[RPBE//r²SCAN+rVV10] fluorinated (10-10)-oriented wurtzite ZnO, fluorine areal density 11.9×10¹⁴ cm⁻², reaction Zn* + 2 F* + 2 Hacac(g) → Zn vacancy + Zn(acac)2(g) + 2 HF(g) at a top Zn atom (originally bonded to 4 F and 1 O), 1.34 nm² surface cell (remark: r2SCAN+rVV10 missed its lab check on which materials etch; the surface is metastable, as it has a lower form): overall energy of reaction per atom etched = 0.88 eV
[HSE06-D3(BJ)//r²SCAN+rVV10] ZrF₄ in amorphous form, reaction Zr* + 4 F* + Sn(acac)2(g) → Zr vacancy + ZrF3(acac)(g) + SnF(acac)(g) at a top Zr atom (originally bonded to 6 F), 1.39 nm² surface cell (remark: r2SCAN+rVV10 missed its lab check on which materials etch; one site of one small amorphous model): overall energy of reaction per atom etched = 2.27 eV
[rev-vdW-DF2//r²SCAN+rVV10] beta-ZrF₄ (100), reaction Zr* + 4 F* + 3 HBr(g) → Zr vacancy + ZrFBr3(g) + 3 HF(g) at a top Zr atom (originally bonded to 6 F), 1.54 nm² surface cell (remark: r2SCAN+rVV10 missed its lab check on which materials etch): overall energy of reaction per atom etched = 3.22 eV
[rev-vdW-DF2//r²SCAN+rVV10] bulk crystalline CuCl₂ in C2/m, etch reaction CuCl2(s) + DME(g) → CuCl2(DME)(g) (DME = 1,2-dimethoxyethane) (remark: only r2SCAN+rVV10 has a lab check's verdict): overall energy of reaction per atom etched = 0.79 eV
[r²SCAN+rVV10] bulk crystalline La₂O₃ in P-3m1, etch reaction 1/2 La2O3(s) + 3 HCOOH(g) → La(HCOO)3(g) + 1.5 H2O(g): overall energy of reaction per atom etched = 0.16 eV
[RPBE//r²SCAN+rVV10] adatom on Cu(111), reaction Cu* + HCl(g) + NH3(g) → CuCl(NH3)(g) + 0.5 H2(g) at the added Cu atom (originally bonded to 3 Cu), 1.37 nm² surface cell (remark: not checked against measurements): overall energy of reaction per atom etched = -0.78 eV
[rev-vdW-DF2//r²SCAN+rVV10] bulk crystalline MgF₂ in P42/mnm, etch reaction MgF2(s) + 2 HBr(g) → MgBr2(g) + 2 HF(g) (remark: only r2SCAN+rVV10 has a lab check's verdict): overall energy of reaction per atom etched = 3.39 eV
[ωB97M-V//r²SCAN+rVV10] fluorine-terminated m-HfO₂(-111) with a F surface density of 18.3 nm⁻², reaction Hf* + 4 F* + 3 HCl(g) → Hf vacancy + HfFCl3(g) + 3 HF(g) at a top Hf atom (originally bonded to already come out onto the surface, 6.3 Å from its site, and has 6 F), for a reconstructed variant of the surface, lateral cell area 1.31 nm² (remark: r2SCAN+rVV10 missed its lab check on which materials etch; the surface has many rebuilt forms, and lower ones may exist; the surface is metastable, as it has a lower form): overall energy of reaction per atom etched = 3.51 eV
[RPBE//r²SCAN+rVV10] surface-fluorinated β-Ga₂O₃(010), 11.6 F nm⁻², reaction Ga* + 3 F* + N2H4(g) → Ga vacancy + GaF3(N2H4)(g) at a top Ga atom (originally bonded to 3 F and 2 O), 1.37 nm² surface cell (remark: not checked against measurements; the surface is metastable, as it has a lower form): overall energy of reaction per atom etched = 0.92 eV
[rev-vdW-DF2//r²SCAN+rVV10] (111) facet of CdF₂, reaction Cd* + 2 F* + SiCl4(g) → Cd vacancy + CdFCl(g) + SiFCl3(g) at a top Cd atom (originally bonded to 7 F), 1.50 nm² surface cell (remark: r2SCAN+rVV10 missed its lab check on which materials etch): overall energy of reaction per atom etched = 2.51 eV
[RPBE//r²SCAN+rVV10] amorphous HfO₂ (6.7 F nm⁻²), reaction Hf* + 4 F* + 3 Si(CH3)3(OCH3)(g) → Hf vacancy + HfF(OCH3)3(g) + 3 SiF(CH3)3(g) at a top Hf atom (originally bonded to 5 F and 1 O), 1.19 nm² surface cell (remark: r2SCAN+rVV10 missed its lab check on which materials etch; one patch of a glass that a learned potential made; the surface is metastable, as it has a lower form): overall energy of reaction per atom etched = 1.15 eV
[RPBE//r²SCAN+rVV10] NiCl2(10-14), reaction Ni* + 2 Cl* + N2H4(g) → Ni vacancy + NiCl2(N2H4)(g) at a top Ni atom (originally bonded to 5 Cl), 1.44 nm² cell (remark: not checked against measurements): overall energy of reaction per atom etched = 0.51 eV
[rev-vdW-DF2//r²SCAN+rVV10] bare (111) facet of bixbyite-structured In₂O₃, reaction In* + 3 HCOOH(g) → In vacancy holding 3 H + In(HCOO)3(g) at a top In atom (originally bonded to 5 O), 1.78 nm² surface cell (remark: r2SCAN+rVV10 missed its lab check on which materials etch; the last uptake includes an O atom's return to its site): overall energy of reaction per atom etched = -0.78 eV
[rev-vdW-DF2//r²SCAN+rVV10] bulk crystalline AlF₃ in R-3c, etch reaction AlF3(s) + Hhfac(g) → AlF2(hfac)(g) + HF(g) (remark: only r2SCAN+rVV10 has a lab check's verdict): overall energy of reaction per atom etched = 2.03 eV
[HSE06-D3(BJ)//r²SCAN+rVV10] bare amorphous Al2O3, reaction Al* + 3 HCl(g) + pyridine(g) → Al vacancy holding 3 H + AlCl3(py)(g) (py = pyridine) at a top Al atom (originally bonded to 3 O), 1.11 nm² cell (remark: not checked against measurements; one patch of a glass that a learned potential made): overall energy of reaction per atom etched = -3.84 eV
[ωB97M-V//r²SCAN+rVV10] (100) facet of HfF₄, reaction Hf* + 4 F* + HI(g) → Hf vacancy + HfF3I(g) + HF(g) at a top Hf atom (originally bonded to 6 F), 1.52 nm² surface cell (remark: r2SCAN+rVV10 missed its lab check on which materials etch): overall energy of reaction per atom etched = 4.00 eV